First-principles data

* In2B2NSb3 (space group No. 156): r2SCAN density of states N(E) averaged over approximately EF ± 0.2 eV 0.188 states/eV per atom
* TaRuGe (space group No. 187): SCAN density of states N(E) averaged over approximately EF ± 0.2 eV 0.452 states/eV per atom, Fermi velocity averaged over the Fermi surface 6.374 10⁵ m/s
* TaAu (space group No. 129), using the TaPt cell parameters: MS-PBEl density of states N(E) averaged over approximately EF ± 0.2 eV 0.869 states/eV per atom, Fermi velocity averaged over the Fermi surface 3.124 10⁵ m/s
* Nb7Au (space group P4/mmm), at 16 GPa: HSE06 density of states N(E) averaged over approximately EF ± 0.2 eV 0.608 states/eV per atom